Computed values

(Be, Hf) co-doped layered hexagonal GaN with 12.5% Be and 12.5% Hf on the cation sites, layers held flat, fully relaxed, single Ga36Be6Hf6N48 SQS
functional: HSE06 on r²SCAN+rVV10 geometries
remark: not checked against measurements
VBM position with the wurtzite VBM as zero, anion-aligned: 0.76 eV
conduction-band offset relative to the wurtzite phase, aligned at the anions: -0.02 eV

sphalerite-type ZnO with Co occupying 8.33% of the cation sublattice, fully relaxed, single Zn44Co4O48 SQS
functional: HSE06 on r²SCAN+rVV10 geometries
remark: not checked against measurements; an electronic state is unsure
VBM position with the wurtzite VBM as zero, anion-aligned: -0.08 eV
conduction-band offset relative to the wurtzite phase, aligned at the anions: -0.11 eV

rock salt Al0.67Sc0.33N with Ti on 8.33% of the cation sites and C on 8.33% of the anion sites, stress-free, one quasi-random Al28Sc16Ti4C4N44 cell
functional: HSE06 on r²SCAN+rVV10 geometries
remark: not checked against measurements
VBM position with the wurtzite VBM as zero, anion-aligned: 0.78 eV
conduction-band offset relative to the wurtzite phase, aligned at the anions: -1.26 eV

layered hexagonal (held flat) Al0.75Sc0.25N with Ca on 4.17% of the cation sites and Si on 4.17% of the cation sites, stress-free, one quasi-random Al32Sc12Si2Ca2N48 cell
functional: HSE06 on r²SCAN+rVV10 geometries
remark: not checked against measurements
VBM position with the wurtzite VBM as zero, anion-aligned: 0.91 eV
conduction-band offset relative to the wurtzite phase, aligned at the anions: -0.20 eV